Simulation summary

At the r2SCAN meta-GGA level, an O atom (bonded to 1 In, 1 Ga and 2 Zn at 1.90 to 2.17 Å) in low-density amorphous InGaZnO₄ (4.75 g/cm³) (undefected host, quenched structure no. 1) (remark: such values missed their lab check; a learned potential made the glass) shows a ¹⁷O quadrupolar coupling constant C_Q of 2.18 MHz and a quadrupolar asymmetry parameter ηQ of 0.72.